Simulation summary

We ran DFT (PBEsol) on NdNi3C (space group Pm-3m) (at 6 GPa) and found that its a-axis length is 3.922 Å, its calculated density is 9.149 g/cm^3, its average distance from each atom to its closest neighbor is 2.123 Å, its shortest Nd nearest-neighbour distance is 2.773 Å, its maximum first-shell bond length around neodymium is 2.773 Å and its volume change is -3.234 %.